Calculated properties

According to r2SCAN, Sn4Pd15V (space group P4/mmm, #123) has an average volume per atom of 15.7 A^3/atom.

According to r2SCAN, PdCaGe (space group Pnma, #62) has an ε1 at 633 nm of -3.9 and an Im(ε) at 633 nm of 7.4.

At the r²SCAN+rVV10 shifted to the HSE06 gap level, Sr4GeTeBr2 (space group P2/m, #10) shows a refractive index (589 nm, 5° from c) of 2.45, a n (E ∥ b, λ = 589 nm) of 2.39 and a 589 nm index of refraction with vibration direction approximately normal to (100) of 2.69.

According to r2SCAN, InPt2Hf2 (space group P4/mbm, #127) has a NN Hf–Pt separation of 2.74 Å and a NN Pt–In separation of 2.96 Å.

According to HSE06, WSb3P6O24 (space group R3, #146) has a computed lowest direct bandgap of 1.63 eV and a computed band gap with SOC of 1.12 eV.

At the r2SCAN level, Ga7PdLa2 (space group P4mm, #99) shows an imaginary part of the interband dielectric function at 0.5 eV of 131, an imaginary part of the interband dielectric function at 0.75 eV of 67, an imaginary part of the interband dielectric function at 1 eV of 42, an imaginary part of the interband dielectric function at 1.25 eV of 34, an imaginary part of the interband dielectric function at 1.5 eV of 32 and an imaginary part of the interband dielectric function at 2 eV of 27.

At the r2SCAN level, Ga3Ru2Y (space group Cmcm, #63) shows a 4d orbital population per Y atom (occupied states) of 1.9, an occupied Y 4d band centre relative to EF of -2.19 eV, a 4d orbital population per Ru atom (occupied states) of 7.5, an occupied Ru 4d band centre relative to EF of -2.13 eV, a 4s orbital population per Ga atom (occupied states) of 1.0 and an occupied Ga 4s band centre relative to EF of -6.90 eV.

At the r²SCAN+rVV10 level, Pt2PdCs2S4 (space group Fmmm, #69) shows a c-axis hole effective mass of 1.3 mₑ, a mh* (∥ a) of 1.6 mₑ and an effective mass of holes in the b direction of 2.1 mₑ.